First-principles data

| Crystal | Case | Theory | Remark | CTL (+5/+4) relative to the m-HfO2 VBM [eV] |
|---|---|---|---|---|
| V_O–N complex near the m-HfO2(001)/a-SiO2 interface | 0.8 Å into the monoclinic HfO2 from interface 2 | DFT-r2SCAN | one site in one model; one charge is only metastable; the passivant doesn't stay bonded at the defect; includes a wider rearrangement of the stack; the same calculation in HSE06 missed its lab check | -0.25 |